formula & symmetry & case & method & average electron effective mass [m₀] \\
\hline
CaSbAsO$_6$ & P$\bar{3}$1m, #162 & in the unit cell of SrSbAsO$_6$ & AM05 & 0.48 \\
C$_9$H$_5$N & P$\bar{1}$, #2 & +1.5% biaxial strain parallel to (001) & r2SCAN+D3(BJ) & 2.03 \\